Simulation summary

AlBP2 in P3m1, (11-20) surface, 7.0 Å film by HSE06@PBE => computed smallest direct gap 1.925 eV
SnSi2Ge3 in P3m1, (11-20) surface, 8.0 Å film, hydrogen-capped by r²SCAN => electron affinity 3.3 eV
CaF2-type CoSi2, neutral cobalt-on-silicon antisite, 24-atom host supercell by PBEsol => mean outward shift of the defect site's first shell of neighbours -0.015 Å, largest shift of a host atom 0.015 Å
3R-MoSSe in R3m, sheet, 2 layers by LDA => hole mass (harmonic mean over directions) 1.019 m_e
Si4Ge3C in P-43m, phosphorus incorporated on the silicon sublattice, 1 out of 16 by LDA => density of states within about 0.4 eV of the Fermi level 0.149 states/eV per atom
ThRu2B2 in Fddd, neutral boron self-interstitial, 30-atom supercell, elemental reference states by PBEsol => defect formation energy 1.5 eV
MgZnGa4O8 in F-43m by HSE06@PBE => computed band gap 4.6 eV; vs lab value: Zn0.5Mg0.5Ga2O4 (alloy, spinel, Fd-3m): optical gap 4.75 eV (single crystal, 298 K, direct, from α² extrapolation, optical absorption)
(1 0 0)-oriented LiAgF2 surface in Pmn2_1, d_slab = 9.4 Å by WC => surface energy 0.4 J/m2
Sn3SSe5, isolated sheet by r²SCAN (remark: doubtful) => ionization energy 6.3 eV
BaFe2TiO6 in R3, Nb substituting for Ti, 1 in 4 by PBE => net spin moment of the cell 0.998 μB, largest spin moment on one atom 3.690 μB
(1 0 0)-oriented SiO2 surface in I4_1/amd, d_slab = 7.0 Å by r²SCAN => surface energy 1.4 J/m2; vs lab value: SiO2 (amorphous): mean surface energy 0.26 J/m² (296 K, total surface energy, anhydrous, heat of solution)
Hf3ZrO8 in Amm2, V substituting for Hf (site 2 of 2), 1 in 6 by HSEsol => computed gap between filled and empty levels 2.672 eV, net spin moment of the cell 1 μB, largest spin moment on one atom 0.976 μB